Computed values

| Formula | Space group | Functional | Result |
|---|---|---|---|
| Cu1 Fe1 O3(2-1-13) slab | R-3 | r2SCAN+U+rVV10 | surface energy per unit area 1.7 J m⁻² |
| F16 Mn24 O32 Si7 Zr1 | Cm | r2SCAN+U | shear modulus of elasticity 39 GPa; modulus of elasticity 104 GPa |